## K2TiI4Cl2 [C2/m]
r2SCAN+rVV10 shifted to the HSE06 gap results
refractive index (589 nm, nearly ⊥ bc plane): 2.35
principal refractive index at 589 nm (axis inclined 9° to c): 2.98
real part of the refractive index for E ∥ b at 589 nm: 3.57

## LaY3Ag4 [P4/mmm]
r2SCAN results
unscreened free-carrier plasma energy ħω_p: 4.64 eV
lowest unscreened intraband plasma energy over electric-field directions: 4.01 eV
energy of the lowest plasmon mode: 11.27 eV
LSPR quality factor −ε′/ε″ (λ = 633 nm): 0.60
opaque-surface solar absorptance α_sol: 39 %
luminous transmittance of a 10 nm thick film: 49 %